Computed values

At the B3LYP-D4/C-PCM with no outer waters level, [Sn(C2H3O2)2(H2O)2]⁰(aq) (distorted seesaw, singlet, ligand bound by 2 carboxyl O; ligand, in any protonation state: acetate) shows a min. Sn–O bond length (ligand carboxyl O) of 2.198 Å, a longest Sn–O(carboxyl) bond length of 2.212 Å, a shortest Sn–OH2 bond length of 2.454 Å and a Sn–H2O bond length (max) of 2.601 Å.